Simulation summary

r2SCAN shifted to the HSE06 gap run on ThPu2O6 (P-3m1) finished: long-wavelength index of refraction = 2.23, high-frequency relative permittivity = 4.97, optical constant n at 589 nm = 2.32, long-wavelength refractive-index anisotropy = 0.123, birefringence at 589 nm = 0.175, energy at which direct absorption first reaches 1 per micrometre = 2.96 eV
r2SCAN shifted to the HSE06 gap + SOC run on orthorhombic LiSrBi (Pnma) finished: long-wavelength index of refraction = 3.25, high-frequency relative permittivity = 10.6, optical constant n at 589 nm = 3.82, long-wavelength refractive-index anisotropy = 0.060, birefringence at 589 nm = 0.298, energy at which direct absorption first reaches 1 per micrometre = 0.99 eV
r2SCAN+rVV10 shifted to the HSE06 gap run on monoclinic La2PdS3 (C2/c) finished: long-wavelength index of refraction = 2.74, high-frequency relative permittivity = 7.52, optical constant n at 589 nm = 3.12, long-wavelength refractive-index anisotropy = 0.118, birefringence at 589 nm = 0.342, energy at which direct absorption first reaches 1 per micrometre = 1.80 eV
r2SCAN+rVV10 shifted to the HSE06 gap run on Na2Sn3Br8 (C2/m) finished: long-wavelength index of refraction = 2.13, high-frequency relative permittivity = 4.55, optical constant n at 589 nm = 2.26, long-wavelength refractive-index anisotropy = 0.015, birefringence at 589 nm = 0.019, Abbe's number = 12
r2SCAN+rVV10 shifted to the HSE06 gap run on Rb2HgCl4 (P21/m) finished: long-wavelength index of refraction = 1.69, high-frequency relative permittivity = 2.87, optical constant n at 589 nm = 1.73, long-wavelength refractive-index anisotropy = 0.037, birefringence at 589 nm = 0.038, Abbe's number = 28
r2SCAN+rVV10 shifted to the HSE06 gap run on NH4BC4N4 (I41/a) finished: long-wavelength index of refraction = 1.58, high-frequency relative permittivity = 2.50, optical constant n at 589 nm = 1.60, long-wavelength refractive-index anisotropy = 0.010, birefringence at 589 nm = 0.010, Abbe's number = 49
r2SCAN shifted to the HSE06 gap run on cubic ZrIrCuSn (F-43m) finished: long-wavelength index of refraction = 4.64, high-frequency relative permittivity = 21.5, optical constant n at 589 nm = 6.22, energy at which direct absorption first reaches 1 per micrometre = 1.52 eV, calculated optical absorption onset relative to E_g = 0.82 eV, energy at which direct absorption first reaches 10 per micrometre = 1.73 eV
r2SCAN shifted to the HSE06 gap run on Y2SnF8 (C2/m) finished: long-wavelength index of refraction = 1.68, high-frequency relative permittivity = 2.83, optical constant n at 589 nm = 1.71, long-wavelength refractive-index anisotropy = 0.024, birefringence at 589 nm = 0.023, Abbe's number = 46